First-principles data

3-atom palladium cluster on the bare (110) surface of rutile TiO2, lowest total energy among the structures sampled, no cluster-surface reaction by r2SCAN+rVV10 (remark: this method missed its lab check; this method wrongly makes the bulk metal magnetic; depends on the slab's thickness) -> formation energy per atom with respect to bulk metal 1.77 eV